Relaxed structures from a DFT study of interstitial O at the threading mixed (a+c) dislocation in GaN (P63mc)

They can include metastable forms and reference structures, such as a clean host or a free molecule. Learned potentials proposed many of the starting structures, and made any amorphous part.

The host after the guest has left (336 Ga and 336 N atoms), relaxed in r2SCAN:
672
Lattice="19.2073 -19.3712 2.4399 18.9034 19.3712 -3.2153 0 0 10.3674" pbc="T T T"
N 13.797 11.973 -2.029
N 17 11.967 -1.819
N 20.192 11.99 -1.751
N 23.346 12.021 -1.818
N 15.578 14.791 -1.73
Ga 28.004 7.504 -1.628
N 18.775 14.762 -1.631
N 21.945 14.778 -1.637
Ga 13.714 10.101 -1.462
Ga 26.441 10.199 -1.437
N 20.637 17.545 -1.424
N 17.46 17.554 -1.426
Ga 15.305 7.268 -1.341
Ga 24.888 7.468 -1.276
Ga 16.916 10.098 -1.234
Ga 23.297 10.186 -1.213
Ga 15.4 12.907 -1.236
Ga 24.945 12.941 -1.215
Ga 18.549 7.348 -1.131
Ga 21.744 7.412 -1.112
Ga 20.123 10.141 -1.146
Ga 18.605 12.895 -1.099
Ga 21.79 12.924 -1.094
Ga 23.476 4.697 -0.987
Ga 17.2 15.679 -0.962
Ga 20.323 4.625 -0.923
Ga 20.386 15.68 -0.925
Ga 28.914 1.403 -0.663
Ga 25.449 2.04 -0.723
Ga 19.08 18.45 -0.708
Ga 35.341 0.95 -0.647
Ga 32.179 1.105 -0.605
Ga 19.145 1.832 -0.624
Ga 22.303 1.895 -0.647
N 32.54 4.753 -0.547
Ga 27.26 -0.642 -0.416
Ga 21.068 -0.906 -0.29
Ga 24.23 -0.838 -0.328
N 7.073 4.652 -0.258
Ga 34.111 3.731 -0.214
Ga 12.856 0.541 -0.123
N 10.353 4.579 -0.082
Ga 6.731 0.925 0.043
Ga 9.884 0.85 0.035
N 8.859 7.405 -0.012
Ga 26.236 -3.609 0.128
Ga 3.565 0.931 0.052
N 29.473 4.833 0.076
Ga 31.026 3.791 0.156
N 10.53 10.207 0.196
Ga 16.805 -3.79 0.302
Ga 5.433 3.707 0.274
N 12.119 7.318 0.278
N 27.957 7.502 0.31
N 31.636 -4.593 0.44
Ga 29.706 -3.974 0.37
Ga 8.648 3.672 0.351
N 13.73 4.4 0.44
Ga 28.008 -6.407 0.508
Ga 7.202 6.478 0.487
N 13.734 10.151 0.509
N 26.397 10.212 0.506
Ga 11.927 3.576 0.581
N 15.331 7.27 0.63
N 12.214 -4.751 0.688
N 26.57 4.683 0.685
Ga 10.423 6.414 0.687
Ga 29.584 6.599 0.72
N 24.877 7.438 0.669
N 16.924 10.111 0.73
N 23.274 10.188 0.736
N 15.394 12.94 0.73
N 24.897 12.97 0.733
Ga 15.407 -6.578 0.794
N 18.562 7.332 0.83
N 21.747 7.393 0.841
N 20.115 10.145 0.809
Ga 31.4 -6.434 0.944
N 17.123 4.504 0.936
N 18.585 12.917 0.859
N 21.757 12.944 0.859
N 33.487 -1.751 0.991
N 20.35 4.591 1.036
N 23.499 4.645 0.963
Ga 12.085 9.194 0.95
Ga 28.011 9.291 0.967
N 17.153 15.715 0.998
N 20.338 15.714 1.03
Ga 28.173 3.748 1.145
Ga 13.674 6.283 1.062
N 7.553 -7.35 1.186
N 9.235 -4.641 1.234
Ga 13.857 -4.051 1.154
N 25.512 1.892 1.241
N 28.761 1.879 1.182
Ga 26.499 6.536 1.188
Ga 15.292 9.156 1.245
Ga 13.731 12.019 1.197
N 19.034 18.492 1.246
Ga 12.284 -6.567 1.283
Ga 33.187 -3.645 1.337
N 35.332 0.982 1.314
N 32.147 1.121 1.335
N 19.173 1.787 1.335
N 22.337 1.85 1.312
Ga 24.88 9.266 1.28
Ga 10.69 -9.215 1.417
N 16.015 1.645 1.357
Ga 16.956 6.395 1.423
Ga 18.522 9.197 1.421
Ga 21.721 9.239 1.434
Ga 16.962 11.967 1.401
Ga 23.35 12.009 1.417
N 6.171 -4.581 1.475
N 27.399 -0.84 1.511
Ga 20.189 6.458 1.539
Ga 23.364 6.502 1.467
Ga 20.175 11.983 1.477
Ga 15.492 14.773 1.48
N 11.21 -1.968 1.55
N 24.267 -0.9 1.63
Ga 15.589 3.516 1.59
Ga 25.119 3.76 1.607
Ga 18.729 14.745 1.59
Ga 21.919 14.76 1.593
Ga 9.17 -6.482 1.732
N 8.064 -1.828 1.673
N 14.776 -1.353 1.701
N 17.916 -1.05 1.722
N 21.097 -0.953 1.667
Ga 35.113 -0.901 1.742
Ga 31.919 -0.783 1.741
Ga 18.804 3.658 1.743
Ga 21.988 3.716 1.745
N 34.088 3.767 1.725
Ga 10.84 -3.808 1.821
N 4.901 -1.811 1.757
N 12.838 0.578 1.807
Ga 17.422 17.527 1.794
Ga 20.603 17.522 1.802
N 19.889 -3.742 2.024
N 23.056 -3.693 1.975
N 9.897 0.898 1.987
N 3.587 0.957 2.008
N 6.754 0.958 1.998
Ga 23.98 0.985 2.031
Ga 27.18 1.067 1.985
N 23.057 -14.715 2.129
Ga 7.777 -3.689 2.113
N 26.284 -3.642 2.085
Ga 17.675 0.837 2.105
Ga 20.814 0.926 2.075
Ga 30.518 1.881 2.13
Ga 33.791 1.902 2.091
N 19.878 -14.723 2.171
N 21.633 -6.476 2.204
N 24.835 -6.435 2.228
N 16.783 -3.876 2.24
Ga 4.645 -3.672 2.247
Ga 28.944 -1.798 2.244
N 5.458 3.735 2.232
N 30.988 3.764 2.172
N 16.741 -14.69 2.317
N 21.617 -11.973 2.268
N 24.822 -11.954 2.281
N 20.088 -9.245 2.348
N 23.272 -9.209 2.287
N 29.584 -3.647 2.271
Ga 14.66 0.585 2.252
N 8.677 3.714 2.314
N 18.45 -11.98 2.39
N 26.493 -9.177 2.39
N 18.48 -6.534 2.357
Ga 19.568 -1.874 2.441
Ga 22.733 -1.816 2.394
Ga 25.89 -1.756 2.396
Ga 12.891 -1.398 2.4
Ga 9.713 -0.991 2.378
Ga 6.525 -0.915 2.448
N 7.227 6.505 2.448
Ga 19.605 -18.45 2.518
N 28.076 -6.382 2.478
Ga 16.402 -2.029 2.526
Ga 3.349 -0.91 2.491
N 11.954 3.607 2.539
N 16.93 -9.259 2.574
Ga 32.593 4.653 2.615
Ga 21.458 -15.677 2.717
N 15.307 -11.949 2.664
N 15.346 -6.554 2.733
Ga 21.508 -4.608 2.704
Ga 24.693 -4.556 2.726
Ga 11.566 1.705 2.723
Ga 8.383 1.829 2.734
Ga 2.03 1.853 2.729
Ga 5.205 1.863 2.716
N 10.456 6.441 2.654
N 29.521 6.578 2.656
Ga 18.307 -15.683 2.8
Ga 18.399 -4.679 2.849
Ga 20.042 -12.919 2.918
Ga 23.211 -12.898 2.863
Ga 21.692 -10.146 2.941
N 13.783 -9.232 2.938
Ga 20.093 -7.406 2.945
Ga 23.247 -7.352 2.876
N 31.367 -6.344 2.908
N 12.114 9.205 2.923
N 27.963 9.275 2.907
Ga 24.873 -10.112 2.953
Ga 26.447 -7.31 2.998
Ga 27.992 -4.481 2.988
N 13.737 -3.771 2.972
Ga 7.09 4.627 2.963
N 13.728 6.301 3.04
Ga 16.901 -12.909 3.105
N 12.182 -11.884 3.065
Ga 18.54 -10.171 3.083
Ga 28.084 -10.108 3.109
N 28.046 3.7 3.145
Ga 10.354 4.538 3.129
N 26.429 6.51 3.13
Ga 16.969 -7.442 3.201
N 12.22 -6.514 3.223
Ga 29.596 4.771 3.233
Ga 8.845 7.394 3.204
N 15.316 9.165 3.214
N 24.848 9.256 3.225
N 13.744 12.056 3.163
Ga 29.689 -7.29 3.291
Ga 15.326 -4.717 3.301
N 33.133 -3.586 3.3
Ga 15.397 -10.158 3.375
N 10.633 -9.188 3.358
N 16.976 6.38 3.387
N 23.32 6.474 3.415
N 18.532 9.196 3.38
N 21.711 9.232 3.385
Ga 10.494 10.21 3.415
N 16.979 11.986 3.366
N 20.187 11.992 3.433
N 23.347 12.014 3.365
N 15.518 14.823 3.445
Ga 13.775 -12.848 3.451
Ga 31.391 -4.457 3.544
N 15.532 3.525 3.531
N 25.018 3.712 3.542
N 20.173 6.436 3.494
Ga 12.076 7.299 3.487
Ga 28.016 7.475 3.549
N 18.756 14.767 3.549
N 21.94 14.776 3.546
Ga 13.841 -7.442 3.616
N 9.109 -6.443 3.675
N 35.081 -0.845 3.695
N 32.019 -0.657 3.687
N 18.758 3.627 3.7
N 21.926 3.672 3.697
Ga 13.759 4.419 3.672
Ga 13.693 10.148 3.715
Ga 26.447 10.187 3.744
Ga 12.256 -10.108 3.772
N 10.743 -3.725 3.756
Ga 15.298 7.283 3.84
N 20.634 17.545 3.758
N 17.457 17.565 3.753
Ga 12.357 -4.718 3.934
N 27.046 1.072 3.917
Ga 26.598 4.733 3.894
Ga 24.904 7.445 3.903
Ga 16.909 10.111 3.948
N 20.747 0.873 4.028
N 23.891 0.927 3.985
N 30.316 1.379 3.958
Ga 20.123 10.141 4.036
Ga 23.303 10.176 3.968
Ga 15.377 12.935 3.952
Ga 24.947 12.936 3.967
Ga 10.711 -7.404 4.067
N 7.708 -3.641 4.058
N 28.79 -1.575 4.075
N 17.621 0.795 4.054
N 33.776 2.029 4.052
Ga 17.079 4.556 4.149
Ga 18.548 7.353 4.051
Ga 21.75 7.407 4.07
Ga 18.598 12.9 4.084
Ga 21.79 12.92 4.089
N 4.588 -3.633 4.197
Ga 33.428 -1.768 4.206
N 14.62 0.556 4.185
Ga 23.486 4.683 4.194
Ga 17.187 15.693 4.217
N 22.66 -1.872 4.347
N 25.795 -1.798 4.342
N 12.835 -1.324 4.336
N 9.653 -0.94 4.338
Ga 20.323 4.626 4.26
Ga 20.381 15.681 4.256
Ga 7.58 -7.366 4.427
N 19.509 -1.93 4.396
N 3.296 -0.87 4.445
N 6.466 -0.869 4.404
Ga 25.421 1.988 4.448
Ga 28.602 2.109 4.361
N 19.617 -18.422 4.475
Ga 9.262 -4.676 4.477
N 16.397 -2.107 4.477
Ga 30.273 -0.584 4.515
Ga 35.311 0.947 4.533
Ga 22.289 1.893 4.539
Ga 19.083 18.452 4.475
Ga 32.165 1.173 4.585
Ga 15.989 1.719 4.58
Ga 19.138 1.834 4.56
N 32.564 4.813 4.573
N 21.476 -15.653 4.672
Ga 6.162 -4.604 4.711
N 21.466 -4.649 4.657
N 24.685 -4.582 4.682
N 11.503 1.787 4.681
N 1.981 1.892 4.683
N 5.161 1.903 4.672
N 8.344 1.877 4.691
N 18.311 -15.658 4.752
N 23.227 -12.876 4.818
N 23.243 -7.362 4.833
N 18.329 -4.734 4.794
Ga 11.156 -2.063 4.782
Ga 27.281 -0.675 4.778
N 20.042 -12.902 4.869
N 21.688 -10.14 4.893
N 24.893 -10.095 4.911
N 20.058 -7.424 4.894
Ga 8.031 -1.868 4.899
Ga 14.745 -1.274 4.939
Ga 17.888 -0.988 4.944
Ga 21.054 -0.909 4.893
Ga 24.194 -0.844 4.867
N 7.072 4.655 4.926
N 18.514 -10.17 5.029
N 26.487 -7.286 4.96
N 28.065 -4.401 4.974
Ga 4.87 -1.838 4.984
Ga 34.106 3.76 4.965
N 16.882 -12.895 5.05
N 28.114 -10.092 5.076
N 16.91 -7.469 5.144
Ga 12.853 0.541 5.062
N 10.351 4.582 5.101
Ga 18.065 -17.523 5.221
N 15.216 -4.806 5.237
Ga 23.028 -3.652 5.194
Ga 3.558 0.93 5.235
Ga 6.728 0.925 5.226
Ga 9.882 0.85 5.218
N 29.432 4.895 5.18
N 8.86 7.414 5.173
N 15.353 -10.165 5.317
N 29.734 -7.266 5.263
Ga 19.873 -3.701 5.255
Ga 26.262 -3.571 5.26
Ga 19.921 -14.759 5.403
Ga 23.089 -14.741 5.357
N 13.734 -12.855 5.388
Ga 21.632 -6.45 5.435
N 10.533 10.235 5.388
Ga 21.645 -11.985 5.499
Ga 24.832 -11.959 5.505
Ga 23.277 -9.197 5.515
Ga 24.819 -6.395 5.459
Ga 16.804 -3.793 5.485
Ga 5.431 3.707 5.457
Ga 8.647 3.672 5.534
N 12.117 7.324 5.461
N 27.929 7.532 5.487
Ga 16.796 -14.748 5.556
Ga 18.496 -12.003 5.626
Ga 20.112 -9.239 5.583
Ga 26.486 -9.155 5.606
N 13.773 -7.47 5.556
Ga 18.501 -6.507 5.596
N 31.364 -4.371 5.559
Ga 31.107 4.294 5.573
N 13.726 4.403 5.621
N 12.201 -10.123 5.712
Ga 28.071 -6.289 5.668
Ga 7.203 6.481 5.67
N 13.739 10.15 5.683
N 26.388 10.225 5.687
Ga 16.976 -9.273 5.811
Ga 11.925 3.577 5.764
N 26.511 4.753 5.816
N 15.329 7.27 5.811
N 24.856 7.462 5.846
Ga 15.368 -11.991 5.888
N 12.213 -4.758 5.871
Ga 29.73 -3.295 5.853
Ga 10.422 6.416 5.869
Ga 29.553 6.671 5.913
N 16.926 10.109 5.912
N 23.267 10.196 5.917
N 15.412 12.943 5.918
N 24.895 12.975 5.915
N 10.648 -7.417 6.006
Ga 15.404 -6.585 5.977
N 18.559 7.332 6.013
N 21.737 7.4 6.022
N 20.113 10.145 5.992
N 18.594 12.916 6.042
N 21.758 12.946 6.041
Ga 31.318 -6.303 6.076
N 17.12 4.504 6.118
N 23.479 4.665 6.141
Ga 12.087 9.201 6.131
Ga 13.84 -9.267 6.179
N 33.476 -1.669 6.174
N 20.344 4.593 6.218
Ga 13.672 6.284 6.245
Ga 28.001 9.316 6.155
N 17.21 15.721 6.176
N 20.357 15.716 6.21
Ga 12.253 -11.929 6.307
Ga 13.856 -4.059 6.335
N 30.388 -1.332 6.269
N 28.745 2.069 6.32
N 7.555 -7.36 6.369
N 9.234 -4.646 6.417
N 25.478 1.96 6.402
Ga 28.123 3.934 6.397
Ga 26.469 6.575 6.383
Ga 15.296 9.151 6.425
Ga 13.75 12.005 6.364
N 19.058 18.496 6.429
Ga 12.282 -6.574 6.466
Ga 33.163 -3.551 6.506
N 35.318 1.011 6.492
N 16.012 1.645 6.54
N 19.168 1.789 6.518
N 22.329 1.858 6.496
Ga 24.871 9.281 6.464
Ga 10.689 -9.226 6.598
N 32.101 1.235 6.551
Ga 16.955 6.394 6.606
Ga 23.352 6.516 6.65
Ga 18.523 9.195 6.604
Ga 21.718 9.243 6.617
Ga 16.974 11.96 6.584
Ga 23.349 12.013 6.6
N 6.17 -4.585 6.658
N 11.21 -1.971 6.733
N 27.272 -0.651 6.717
Ga 20.184 6.46 6.722
Ga 20.18 11.981 6.66
Ga 15.582 14.77 6.671
N 21.08 -0.949 6.85
N 24.223 -0.878 6.821
Ga 15.59 3.516 6.775
Ga 25.102 3.809 6.79
Ga 18.762 14.741 6.776
Ga 21.93 14.76 6.777
Ga 9.17 -6.488 6.915
N 4.9 -1.814 6.939
N 8.063 -1.831 6.856
N 14.774 -1.352 6.884
N 17.909 -1.049 6.906
Ga 35.127 -0.876 6.916
Ga 18.801 3.659 6.926
Ga 21.981 3.723 6.929
N 34.08 3.812 6.906
Ga 10.839 -3.811 7.004
Ga 31.991 -0.689 7.016
N 12.836 0.575 6.991
Ga 17.46 17.526 6.982
Ga 20.618 17.522 6.987
N 18.015 -17.472 7.176
N 19.88 -3.739 7.206
N 23.028 -3.685 7.153
N 26.205 -3.617 7.219
N 9.896 0.895 7.17
N 3.584 0.956 7.19
N 6.753 0.956 7.181
Ga 23.98 1.008 7.218
Ga 27.159 1.253 7.182
N 23.055 -14.715 7.312
Ga 7.777 -3.692 7.295
Ga 17.672 0.838 7.289
Ga 20.81 0.929 7.259
Ga 33.795 1.952 7.291
Ga 30.524 2.165 7.345
N 19.874 -14.724 7.354
N 21.632 -6.474 7.388
N 24.832 -6.424 7.419
N 16.779 -3.874 7.423
Ga 4.643 -3.675 7.429
Ga 14.658 0.585 7.436
N 5.457 3.733 7.415
N 31.002 4.025 7.383
N 16.741 -14.683 7.502
N 21.619 -11.973 7.451
N 24.824 -11.951 7.464
N 20.09 -9.243 7.531
N 23.273 -9.207 7.47
N 18.481 -6.531 7.54
Ga 25.865 -1.716 7.539
Ga 28.913 -1.23 7.478
N 8.677 3.71 7.497
N 18.456 -11.976 7.572
N 26.497 -9.169 7.569
N 28.084 -6.336 7.634
Ga 19.559 -1.871 7.625
Ga 22.713 -1.808 7.578
Ga 12.892 -1.403 7.584
Ga 9.713 -0.994 7.561
Ga 6.525 -0.917 7.631
N 7.226 6.5 7.631
Ga 19.59 -18.452 7.7
Ga 16.399 -2.028 7.709
Ga 3.349 -0.912 7.673
N 11.954 3.603 7.721
N 15.332 -11.922 7.833
N 16.938 -9.249 7.754
N 29.17 -3.201 7.827
N 10.457 6.434 7.836
N 29.516 6.641 7.844
Ga 21.455 -15.678 7.9
N 15.346 -6.551 7.916
Ga 21.493 -4.607 7.886
Ga 24.652 -4.54 7.898
Ga 11.565 1.702 7.906
Ga 8.382 1.826 7.917
Ga 2.029 1.852 7.912
Ga 5.205 1.861 7.899
Ga 32.665 4.733 7.901
Ga 18.303 -15.684 7.984
Ga 23.212 -12.897 8.045
Ga 18.395 -4.677 8.032
Ga 20.045 -12.919 8.101
Ga 21.694 -10.145 8.124
Ga 24.876 -10.108 8.132
N 13.786 -9.227 8.12
Ga 20.093 -7.405 8.128
Ga 23.247 -7.352 8.059
N 31.41 -6.306 8.057
Ga 7.089 4.622 8.146
N 12.121 9.189 8.104
N 27.957 9.302 8.093
Ga 26.459 -7.303 8.16
Ga 27.787 -4.466 8.154
N 13.735 -3.768 8.152
N 13.73 6.293 8.223
Ga 16.912 -12.901 8.288
N 12.184 -11.872 8.252
Ga 18.543 -10.168 8.266
Ga 28.089 -10.097 8.292
N 27.987 3.879 8.252
Ga 10.354 4.532 8.313
N 26.402 6.562 8.324
Ga 16.972 -7.435 8.384
N 12.219 -6.511 8.406
Ga 8.845 7.383 8.387
N 15.333 9.138 8.396
N 24.839 9.277 8.41
N 10.629 -9.181 8.54
Ga 29.71 -7.241 8.467
Ga 15.324 -4.713 8.484
N 33.294 -3.55 8.469
Ga 29.524 4.848 8.511
Ga 13.822 -12.768 8.634
Ga 15.41 -10.135 8.558
N 16.981 6.371 8.571
N 23.31 6.488 8.599
N 18.538 9.189 8.564
N 21.71 9.235 8.57
Ga 10.497 10.187 8.589
N 15.534 3.521 8.716
N 25.008 3.755 8.733
N 20.172 6.435 8.678
Ga 12.076 7.287 8.67
Ga 13.842 -7.435 8.799
N 9.107 -6.44 8.858
Ga 31.685 -4.523 8.878
N 10.744 -3.724 8.939
N 30.205 -3.255 8.881
N 35.138 -0.83 8.871
N 32.061 -0.651 8.947
N 18.76 3.624 8.884
N 21.924 3.675 8.882
Ga 13.761 4.413 8.856
Ga 12.257 -10.087 8.957
Ga 12.357 -4.715 9.118
N 27.049 1.174 9.119
Ga 26.59 4.771 9.096
N 7.71 -3.639 9.241
N 17.626 0.795 9.239
N 20.758 0.875 9.213
N 23.922 0.947 9.175
N 33.81 2.001 9.24
Ga 10.711 -7.397 9.251
N 29.053 -0.54 9.251
N 30.629 2.142 9.318
Ga 17.082 4.551 9.335
N 4.594 -3.631 9.38
Ga 33.532 -1.764 9.4
N 14.622 0.556 9.369
N 22.686 -1.863 9.535
N 25.856 -1.82 9.502
N 12.838 -1.325 9.521
N 9.655 -0.94 9.521
Ga 7.578 -7.357 9.611
N 19.519 -1.926 9.581
N 3.305 -0.868 9.628
N 6.47 -0.868 9.587
N 19.612 -18.419 9.656
Ga 9.263 -4.674 9.661
N 16.402 -2.104 9.66
N 21.464 -4.645 9.841
Ga 15.993 1.717 9.764
N 18.311 -15.651 9.934
N 21.474 -15.654 9.854
Ga 6.166 -4.602 9.895
N 24.67 -4.584 9.867
Ga 30.555 -1.464 9.87
N 11.505 1.787 9.865
N 1.991 1.894 9.866
N 5.166 1.903 9.855
N 8.346 1.876 9.874
N 23.224 -12.882 10
N 23.235 -7.368 10.015
N 18.33 -4.73 9.977
Ga 11.158 -2.062 9.966
N 20.043 -12.901 10.052
N 21.686 -10.142 10.076
N 24.882 -10.112 10.091
N 20.057 -7.422 10.077
N 26.456 -7.343 10.129
N 27.904 -4.584 10.115
Ga 8.034 -1.868 10.083
Ga 14.748 -1.273 10.123
Ga 17.894 -0.987 10.128
N 16.886 -12.881 10.233
N 18.516 -10.165 10.212
Ga 4.876 -1.837 10.168
N 28.112 -10.103 10.259
N 16.912 -7.461 10.327
Ga 18.065 -17.515 10.405
N 29.743 -7.275 10.446
N 15.216 -4.799 10.421
Ga 19.873 -3.698 10.44
Ga 23.024 -3.651 10.385
Ga 23.087 -14.744 10.54
N 15.362 -10.145 10.499
Ga 19.923 -14.757 10.588
N 13.758 -12.806 10.573
Ga 21.63 -6.448 10.619
Ga 24.81 -6.41 10.636
Ga 16.805 -14.733 10.74
Ga 21.645 -11.986 10.683
Ga 24.828 -11.97 10.688
Ga 23.274 -9.203 10.699
N 13.775 -7.459 10.738
Ga 18.501 -11.997 10.811
Ga 20.114 -9.237 10.767
Ga 26.47 -9.191 10.792
Ga 18.503 -6.503 10.781
N 12.206 -10.098 10.894
Ga 16.984 -9.262 10.999
Ga 15.388 -11.961 11.091
N 10.649 -7.407 11.19
Ga 13.845 -9.253 11.365
Ga 12.258 -11.901 11.495
N 18.038 -17.468 12.359
